First-principles data

[HSE06] AlSc3N2 (P63/mmc), P_N, site fraction 1/16: density of states within about 0.4 eV of the Fermi level = 0.261 states/eV per atom
[optB88-vdW] Al4Cu2NiRu (Amm2), Cd_Al (site 1 of 2), site fraction 1/16: density of states within about 0.4 eV of the Fermi level = 0.316 states/eV per atom
[PBEsol] ZrTi2PdNi3P4 (Pm): density of states within about 0.4 eV of the Fermi level = 0.443 states/eV per atom, energy of mixing from Zr3PdNi3P4 and Ti3PdNi3P4 in the Pm structure = 15.23 meV/atom
[LDA] CrCoP2 (P21/m), Fe_Co, Fe doping level: 12.5%: density of states within about 0.4 eV of the Fermi level = 0.669 states/eV per atom
[r²SCAN+rVV10] TaZr2Hf3N6 (P3m1), neutral Ta_Hf (site 3 of 3), 48-site supercell: density of states within about 0.4 eV of the Fermi level = 0.266 states/eV per atom
[mBEEF] Pt2Nb (Immm): density of states within about 0.4 eV of the Fermi level = 0.536 states/eV per atom
[PBEsol] In2Au2Ca (P-1), Cd_In (5-fold site), site fraction 1/12: density of states within about 0.4 eV of the Fermi level = 0.295 states/eV per atom
[PBEsol] Ba2Sn2Sb3 (P-1), neutral Sn-on-Sb antisite (site 2 of 3), 28-atom cell: density of states within about 0.4 eV of the Fermi level = 0.342 states/eV per atom